Computed values

PBEsol run on O on N's site in a stack of amorphous HfO2 between TiN(001) electrodes with 5.2 more O per nm², in the electrode's outer plane at interface 1, at a site bonded to 1 Hf + 5 Ti, 8.6×10¹³ per cm² (remark: one site in one model) finished: Bader charge of the O atom = -1.33 e
LAK run on interstitial O in a stack of amorphous ZrO2 between TiN(001) electrodes, 3.2 Å inside the electrode from interface 1, 8.6×10¹³ per cm² (remark: one site in one model) finished: Bader charge of the O atom = -1.16 e